Calculated properties

Within r2SCAN shifted to the HSE06 gap, AgGeF6 in P-1 is found to have a direct absorption edge (α = 1 μm⁻¹) of 3.12 eV, a calculated absorption onset energy minus bandgap of 0.06 eV, a direct absorption edge (α = 10 μm⁻¹) of 3.43 eV, a direct optical absorption coefficient α at λ = 589 nm of 0.00 per μm and an ideal PCE at 0.5 μm absorber thickness (direct transitions only) of 1.7 %.
Within r2SCAN+rVV10, NaPuSn2Br8 in P-1 is found to have a CBM effective mass of 11.00 m_e.
Within r2SCAN+rVV10, Ba2AuAs2 in C2/m is found to have an elastic modulus c46 of 2.2 GPa.
Within r²SCAN, V2Ni9Al in P4/mmm is found to have a magnitude of the Al quadrupole coupling constant of 0.201 MHz and a highest-frequency Al NQR line of 0.060 MHz.
Within r²SCAN, Sc4Co5Al in P4/mmm is found to have a ħω_p of 2.37 eV, an rms Fermi velocity ⟨v_F²⟩^(1/2) of 3.14 ×10⁵ m/s, a λ × ρ0 of 30.4 ×10⁻¹⁶ Ω m², a smallest principal plasma frequency of 0.86 eV, a largest principal plasma frequency of 2.84 eV and an electrical resistivity times electron mean free path (ρ·λ) for transport along the best axis of 21.7 ×10⁻¹⁶ Ω m².
Within r²SCAN, Ca6V2N6H in R-3 is found to have a zz component of the H electric-field-gradient tensor in its principal axis system of -0.05 ×10²¹ V/m², a quadrupole asymmetry parameter for hydrogen of 0.69, a magnitude of the H quadrupole coupling constant of 0.0035 MHz and a highest-frequency H NQR line of 0.0032 MHz.
Within r2SCAN+rVV10 shifted to the HSE06 gap, C16H18ClNO2S in P-1 is found to have a n∞ of 1.73, a high-frequency dielectric constant of 2.99, a n(589 nm) of 1.76, a long-wavelength Δn of 0.157, a birefringence (λ = 589 nm) of 0.172 and an Abbe value of 31.
Within r²SCAN, Ca4PdAu in C2/c is found to have a mean atomic volume of 29.4 Å³ per atom.